Calculated properties

Formula	Symmetry	System	Theory	Result
bcc Mo	-	Sr at a substitutional site, 3.12% Sr-doped	PBEsol	density of states within about 0.4 eV of the Fermi energy 0.622 states/eV per atom
YScZn6	P4/mmm	-	HSE06	density of states within about 0.4 eV of the Fermi energy 0.254 states/eV per atom
Ba₂Al₃	P-1	Zn-for-Al substitution (site 1 of 2), 1 out of 18	HSE06	density of states within about 0.4 eV of the Fermi energy 0.483 states/eV per atom
WPt₁₂	Im-3	-	r²SCAN	density of states within about 0.4 eV of the Fermi energy 1.024 states/eV per atom
pyrite-type RuO₂	-	Si-for-O substitution, 12.5% Si-doped	r²SCAN	density of states within about 0.4 eV of the Fermi energy 0.731 states/eV per atom
Hf₆GaSb₂	P-62m	Pb-for-Sb substitution, 1 out of 6	r2SCAN+rVV10	density of states within about 0.4 eV of the Fermi energy 0.362 states/eV per atom
Cu₂HgSnS₂Te₂	Fmm2	Ag-for-Hg substitution, 1 out of 4	HSE06	density of states within about 0.4 eV of the Fermi energy 0.195 states/eV per atom
CrHfAs₂	P-3m1	Mo-for-Hf substitution, 1 out of 8	r²SCAN	density of states within about 0.4 eV of the Fermi energy 0.419 states/eV per atom; spin polarization near E_F -0.44 %; total spin magnetic moment of the cell 0.253 μB; maximum spin magnetic moment on a single atom 3.127 μB
Ni₈Cu₃	C2/m	-	r²SCAN	density of states within about 0.4 eV of the Fermi energy 1.074 states/eV per atom; spin polarization near E_F -69.24 %; maximum spin magnetic moment on a single atom 0.784 μB
Hf₅Ru₆Sn	Immm	Sc-for-Hf substitution (site 2 of 3), 10% Sc-doped	r²SCAN	density of states within about 0.4 eV of the Fermi energy 0.189 states/eV per atom
Nb₁₄VPt	P4/mmm	neutral Nb vacancy (site 3 of 5), 32-site supercell	HSE06	density of states within about 0.4 eV of the Fermi energy 0.812 states/eV per atom
Nb₄Cu₃	Cmmm	Pt-for-Cu substitution, 1 out of 12	rVV10	density of states within about 0.4 eV of the Fermi energy 0.904 states/eV per atom
TiCoNi4Al4	P1	neutral Ti-on-Al antisite (next to 2 Co and 6 Ni), 30-atom cell	PBEsol	density of states within about 0.4 eV of the Fermi energy 0.570 states/eV per atom
Pt₇Cu₅	Pmm2	-	optB86b-vdW	density of states within about 0.4 eV of the Fermi energy 0.764 states/eV per atom
Ti₂B₃	C2/c	Al-for-B substitution (site 3 of 3), 1 out of 30	PBEsol	density of states within about 0.4 eV of the Fermi energy 0.338 states/eV per atom
ordered Sn₀.₁₂₅Ge₀.₈₇₅	Imm2	Si-for-Ge substitution (site 7 of 7), 1 out of 28	HISS	density of states within about 0.4 eV of the Fermi energy 0.019 states/eV per atom